DFT results

Within r²SCAN, rhombohedral Gd12CuIn3O24 (gadolinium copper indium oxide) (R-3, no. 148) is found to have a calculated density of 7.54 g/cm³, an energy above the lowest-energy combination of other phases of 22 meV/atom and a cohesive energy per atom of 6.34 eV/atom.
Within r²SCAN, tetragonal AgCuI2 (silver copper iodide) (I-42d, no. 122) is found to have a mean atomic volume of 31.1 A^3/atom.
Within r²SCAN, triclinic Na2PdPtCuAg (P-1, no. 2) is found to have a shear modulus of 40 GPa and an E-modulus of 104 GPa.
Within DFT-LDA, tetragonal GaSnTaO6 (gallium tin tantalum oxide) (P42nm, no. 102) is found to have a net spin moment of 0.00 μ_B/atom.
Within r²SCAN, orthorhombic potassium calcium trifluoride (110) (Pnma, no. 62) is found to have a surface energy per unit area of 0.48 J/m².
orthorhombic V2CS2 (Cmmm, no. 65) (without spin polarization) was studied in r²SCAN, where its E_form equals -0.51 eV/atom.
orthorhombic dimolybdenum phosphide (421) (Pnnm, no. 58) was studied in RPBE (remark: on (421), next to Mo), where its DFT-RPBE N2 dissociation barrier relative to the adsorbed molecule equals 0.61 eV and its E_ads(dissociated N2, adjacent fragments, RPBE) equals -2.89 eV.
In experiments on Na3Sb (hexagonal, Na3As type, P63/mmc), the band gap is 1.1 eV (n-type). Within r2SCAN+rVV10, cubic trisodium antimonide (Fm-3m, no. 225) is found to have a theoretical VBM–CBM gap of 1.17 eV.
Within r²SCAN, tetragonal Ni4Pd2In2N (nickel palladium indium nitride) (I4/mmm, no. 139) is found to have a bulk elastic modulus of 166 GPa.
Within r2SCAN+rVV10, monoclinic Zn2GaSbN4 (Pc, no. 7) is found to have a net spin moment of 0.00 μ_B/atom.
orthorhombic CaTi3VSiN3 (010) (Cmcm, no. 63) was studied in r²SCAN, where its vacuum work function equals 2.50 eV.
Within r²SCAN, Sn2Nb2O7 (C2/c) is found to have a calculated density of 5.29 g/cm³, an energy above the lowest-energy combination of other phases of 30 meV/atom and a cohesive energy per atom of 5.91 eV/atom.
Within r²SCAN, cubic Cd3S2Cl2 (I213, no. 199) is found to have a calculated density of 4.50 g/cm³, an energy above the lowest-energy combination of other phases of 80 meV/atom and a cohesive energy per atom of 2.63 eV/atom.
orthorhombic Sr-Ni-Bi compound Sr2NiBi (Pnma, no. 62) was studied in GGA-PBEsol, where its calculated density equals 6.17 g/cm³, its energy above the lowest-energy combination of other phases equals 141 meV/atom and its DOS at EF equals 0.65 per eV per atom.
orthorhombic LaMn2AsN (Cmcm, no. 63) was studied in r²SCAN, where its mean atomic volume equals 16.6 A^3/atom.
Within DD-RSH-CAM with spin-orbit coupling, cubic Ca3BiI3 (calcium bismuth iodide) (Pm-3m, no. 221) is found to have a theoretical VBM–CBM gap of 1.99 eV.